| compound | space group | case | theory | calculated lowest direct bandgap [eV] |
|---|---|---|---|---|
| wulfenite (PbMoO4) | I4_1/a | (001) surface plane, 6.2 Å thick | r2SCAN+rVV10 | 3.569 |
| YAlN2 | R-3m | - | BLYP | 2.269 |